Simulation summary

formula; space group; method; remark; result
CoAsS; P213; r²SCAN; -; "pressure coefficient of the band gap dE_g/dP 6.5 meV/GPa; calculated volumetric deformation potential of the energy gap -0.92 eV; calculated direct band gap deformation potential ∂E_g,dir/∂ln V -0.83 eV; bulk modulus B 142 GPa"
Cs2Li2SiSe4; P-1; r2SCAN+rVV10; -; "electron effective mass for density of states calculations 0.50 m_e; effective density of states for electrons at T = 300 K 8.8e+18 cm^-3; energy distance from the lowest conduction band to the next 0.65 eV; hole effective mass m_h* 2.0 m_e; effective hole mass for density of states calculations 2.1 m_e; effective DOS N_v (T = 300 K) 7.5e+19 cm^-3"
Rb2AgCl2F2; I4/mmm; r²SCAN; -; "real dielectric function ε_1(633 nm) 2.7; dielectric loss factor ε″ at 633 nm wavelength 1.0"
Ni2ZnGa; P4/mmm; r²SCAN; -; "average net Bader charge per Ni atom -0.30 e; average net Bader charge per Zn atom 0.24 e; average net Bader charge per Ga atom 0.35 e"
CrNb2Te4; C2/m; r²SCAN; -; formation enthalpy -0.51 eV atom⁻¹
Ag8P; I4/mmm; r²SCAN; -; "average atomic basin volume of silver from Bader analysis 16.9 Å^3; average atomic basin volume of phosphorus from Bader analysis 18.7 Å^3"
YPdIn2; Cmcm; r²SCAN; -; "principal EFG component V_zz at the Y site 4.90 ×10²¹ V/m²; quadrupole asymmetry parameter for yttrium 0.87; principal EFG component V_zz at the Pd site 3.19 ×10²¹ V/m²; quadrupole asymmetry parameter for palladium 0.82; unsigned quadrupole coupling constant (QCC) of Pd 50.9 MHz; frequency of the uppermost Pd NQR line 13.9 MHz"
LaPd2GeSb; P4/nmm; r²SCAN; metallic, and in good metals electrons carry most of the heat; "B/G ratio 3.01; P-wave velocity V_P 4.29 km/s; v_t 2.06 km/s; average sound speed v_avg 2.32 km/s; θ_D 250 K; minimum lattice thermal conductivity 0.61 W m-1 K-1"
Eu(SO4)Cl; P21/c; r²SCAN; -; DOS at E_F 0.43 per eV per atom
C12H12N10NiO4S2; P-1; r2SCAN+rVV10; -; "N 2p electron count per atom (filled states) 3.3; occupied N 2p band center relative to the valence band maximum -5.00 eV; H 1s electron count per atom (filled states) 0.5; occupied H 1s band center relative to the valence band maximum -7.29 eV; S 3p electron count per atom (filled states) 4.3; occupied S 3p band center relative to the valence band maximum -1.71 eV"
La4Ag2GaAl; R-3m; r²SCAN; -; "lanthanum 5d density of states at the Fermi energy per eV per lanthanum atom 1.17; lanthanum 4f density of states at the Fermi energy per eV per lanthanum atom 0.090; silver 4d density of states at the Fermi energy per eV per silver atom 0.11; gallium 4s density of states at the Fermi energy per eV per gallium atom 0.021; gallium 4p density of states at the Fermi energy per eV per gallium atom 0.69; aluminum 3p density of states at the Fermi energy per eV per aluminum atom 0.66"
La2Cr2C3; C2/m; r²SCAN; -; bulk modulus K 123 GPa
La3Pd4Al2; C2/m; r²SCAN; metallic, and in good metals electrons carry most of the heat; "B/G ratio 3.83; P-wave velocity V_P 3.94 km/s; v_t 1.74 km/s; average sound speed v_avg 1.96 km/s; θ_D 207 K; minimum lattice thermal conductivity 0.52 W m-1 K-1"
AgZr6N4; Cmcm; r²SCAN; -; "unscreened plasma frequency 2.84 eV; rms band velocity at the Fermi level 3.33 ×10⁵ m/s; bulk resistivity × electron mean free path 22.4 ×10⁻¹⁶ Ω m²; minimum plasma frequency 2.55 eV; largest principal value of ω_p 3.11 eV; resistivity–mean free path product along the best axis 19.2 ×10⁻¹⁶ Ω m²"
Sc3P2S; P-3m1; r²SCAN; -; "real dielectric function ε_1(633 nm) 7.7; dielectric loss factor ε″ at 633 nm wavelength 6.7"
ScHf2Ni2; P4/mbm; r²SCAN; -; "principal EFG component V_zz at the Sc site 4.85 ×10²¹ V/m²; quadrupole asymmetry parameter for scandium 0.00; unsigned quadrupole coupling constant (QCC) of Sc 25.8 MHz; frequency of the uppermost Sc NQR line 5.52 MHz; principal EFG component V_zz at the Hf site 13.2 ×10²¹ V/m²; quadrupole asymmetry parameter for hafnium 0.14"